{"compound": "RbKZn2P2", "space_group": "P-3m1", "method": "DFT (PBEsol)", "bulk modulus [GPa]": 40}
{"compound": "hexagonal CaAu2Al", "space_group": "P63/mmc", "method": "PET-OMat-S (machine-learned potential)", "bulk modulus [GPa]": 54}
{"compound": "cubic Nb3CrC4", "space_group": "Pm-3m", "method": "HISS", "bulk modulus [GPa]": 322}
{"compound": "tetragonal Sc2MgSi2", "space_group": "P4/mbm", "method": "DFT (PBEsol)", "bulk modulus [GPa]": 91}
{"compound": "Mg2Zn5Se7", "space_group": "R3m", "method": "PET-OMat-S (machine-learned potential)", "bulk modulus [GPa]": 52}
{"compound": "orthorhombic SrCa4Bi2O2", "space_group": "Pmm2", "method": "DFT (PBEsol)", "bulk modulus [GPa]": 52}
{"compound": "Ag3Au5", "space_group": "Amm2", "method": "DFT (PBEsol)", "bulk modulus [GPa]": 151}
{"compound": "cubic Mg6HfO8", "space_group": "Fm-3m", "method": "HISS", "bulk modulus [GPa]": 143}
{"compound": "rhombohedral RbNa2LaI6", "space_group": "R3", "method": "DFT (PBEsol)", "bulk modulus [GPa]": 12}
{"compound": "cubic Ca4Ga6O13", "space_group": "I-43m", "method": "HSE12s", "bulk modulus [GPa]": 98}
{"compound": "tetragonal Ti2VCN2", "space_group": "I4/mmm", "method": "DFT (PBEsol)", "bulk modulus [GPa]": 302}
{"compound": "Fe6Co2NiPd3", "space_group": "C2/m", "method": "DFT (PBEsol)", "bulk modulus [GPa]": 208}
{"compound": "rhombohedral Na3WO3F3", "space_group": "R3", "method": "r2SCAN meta-GGA", "bulk modulus [GPa]": 52}
{"compound": "cubic Be2RuH6", "space_group": "Fm-3m", "method": "PET-OMAD-S (machine-learned potential)", "bulk modulus [GPa]": 111}
{"compound": "orthorhombic Na2VI3F", "space_group": "Immm", "method": "DFT (PBEsol)", "bulk modulus [GPa]": 29}
{"compound": "tetragonal AgIn3As2Se2", "space_group": "P-4m2", "method": "SevenNet-l3i5 (machine-learned potential)", "bulk modulus [GPa]": 48}
{"compound": "monoclinic LiAgAl2Te2Se2", "space_group": "C2", "method": "DFT (PBEsol)", "bulk modulus [GPa]": 43}
{"compound": "monoclinic ordered LiMgIn0.5Ga0.5O3", "space_group": "C2", "method": "SG4", "bulk modulus [GPa]": 139}
{"compound": "monoclinic ordered In0.5Al0.25Ga0.25S0.5Te0.5", "space_group": "Pm", "method": "DFT (PBEsol)", "bulk modulus [GPa]": 30}
{"compound": "triclinic Au2In7Sn", "space_group": "P1", "method": "DFT (PBEsol)", "bulk modulus [GPa]": 56}
{"compound": "tetragonal HfIr5Al4", "space_group": "P4/mmm", "method": "SevenNet-0 (machine-learned potential)", "bulk modulus [GPa]": 224}
{"compound": "rhombohedral ordered Mg0.2Cd0.8S", "space_group": "R3m", "method": "PBE0", "bulk modulus [GPa]": 60}
{"compound": "trigonal Ta3TiVN5", "space_group": "P3m1", "method": "MACE-MPA-0 (machine-learned potential)", "bulk modulus [GPa]": 303}
{"compound": "tetragonal Cd3Pt4Al", "space_group": "I4/mmm", "method": "DFT (PBEsol)", "bulk modulus [GPa]": 177}